| compound | system | method | remark | result |
|---|---|---|---|---|
| amorphous indium gallium zinc oxide with an atomic ratio of In:Ga:Zn = 1:2:1 | O atom (neighbours Ga at 1.91 Å (which has 3 O), Zn at 1.94 Å (4 O), Zn at 1.99 Å (4 O), In at 2.31 Å (6 O); 2.91 Å from the defect) at an O vacancy (charge +1; the missing O was bonded to 2 In and 1 Ga; nearest metals Ga at 1.9 Å, In at 2.2 Å, In at 2.3 Å, Zn at 2.9 Å and In at 3.7 Å) | HSE06 on r2SCAN geometries | a learned potential made the glass; this form is never the stable one in HSE06 | N<sub>s</sub>↑ − N<sub>s</sub>↓ in the atom's PAW sphere 0.006 electrons; atomic p spin population (PAW sphere) 0.049 electrons |
| amorphous InGaZnO4 of low density (5.24 g/cm³) | Ga atom (neighbours O at 1.80, 1.81, 1.87 and 1.91 Å; nearest metal Zn at 2.81 Å; 4.84 Å from the defect) at an O vacancy holding one H (charge 0; as H on metal; the missing O was bonded to 1 In, 1 Ga and 1 Zn; nearest metals Zn at 2.1 Å, Ga at 2.2 Å, In at 2.3 Å, Zn at 2.8 Å and In at 3.0 Å) | HSE06 on r2SCAN geometries | a learned potential made the glass; this form is never the stable one in HSE06 | N<sub>s</sub>↑ − N<sub>s</sub>↓ in the atom's PAW sphere 0.003 electrons; atomic p spin population (PAW sphere) 0.004 electrons; d-orbital spin population in the atom's PAW sphere 0.001 electrons |